Calculated properties

| compound | system | method | remark | log₁₀ of the forward rate constant k$_f$ (s⁻¹) at 200 °C | log₁₀ of the forward rate constant k$_f$ (s⁻¹) at 300 °C | log₁₀ of the forward rate constant k$_f$ (s⁻¹) at 400 °C | log10 of the site-normalized backward rate constant in s⁻¹ at unit coverages, 300 °C |
|---|---|---|---|---|---|---|---|
| the reaction MoCpN* → Mo(Cp)* + N* on Mo(110) | - | harmonic transition-state theory on rev-vdW-DF2 | this method missed its lab check on barriers | 2.7 | 4.6 | 5.8 | 7.3 |
| reaction RuO(tmm)* → RuO* + tmm* on Ru(10-15) | tmm: trimethylenemethane | harmonic transition-state theory on r2SCAN+rVV10//rev-vdW-DF2 | the same calculation in rev-vdW-DF2 missed its lab check on barriers | 5.5 | 6.9 | 7.8 | 6.9 |